First-principles data

With r2SCAN meta-GGA, we obtain for tetragonal MgIn15Sn4 (P4/mmm, #123) a states at the Fermi level of 0.45 per eV per atom.
With r2SCAN meta-GGA, we obtain for tetragonal CrRhPt2 (I4/mmm, #139) a states at the Fermi level of 1.07 per eV per atom.